First-principles data

With r2SCAN+rVV10//PBE0-D3(BJ), we obtain for the gas-phase reaction BH2N(C(CH3)(NCH3))(CH3) → BH2N(C(CH3)(N))(CH3) + CH3 (remark: not checked against measurements) a molar enthalpy of reaction at 298 K of 295.0 kJ mol⁻¹.
Calculations on Si-terminated hexagonal MoSi2(10-11) with adsorbed CCHCHCHC with rev-vdW-DF2 yield a net adsorbate charge (Bader partitioning of the electron density) of -2.93 e, a change in work function due to adsorption of one adsorbate per 1.07 nm² of -0.43 eV and an upper end of the adsorbate's harmonic vibrational spectrum of 3080 1/cm.